First-principles data

Within r2SCAN, ordered Ba2Mg0.5Zn0.5 in #123 is found to have a lowest optical-branch frequency at the BZ center (negative for an imaginary mode) of 23.59 1/cm.
ordered In0.4Ga0.6As0.8Sb0.2 in #160 was studied in GFN1-xTB (tight binding), where its lowest optical-branch frequency at the BZ center (negative for an imaginary mode) equals -25.89 1/cm.
Within rVV10, LaH2Br in #166 (at 4.5 gigapascals) is found to have a lowest optical-branch frequency at the BZ center (negative for an imaginary mode) of 51.82 1/cm.
Al3AsSb2 in P3m1 (at 1 GPa) was studied in r2SCAN, where its lowest optical-branch frequency at the BZ center (negative for an imaginary mode) equals 49.39 1/cm, its average κL at 300 K equals 39.20 W m⁻¹ K⁻¹, its in-plane (⊥ c) lattice thermal conductivity at 300 K equals 41.45 W m⁻¹ K⁻¹, its lattice thermal conductivity in the c direction at 300 K equals 34.71 W m⁻¹ K⁻¹ and its isotropic average of the lattice thermal conductivity tensor at 300 K in the absence of isotopic disorder equals 40.11 W m⁻¹ K⁻¹.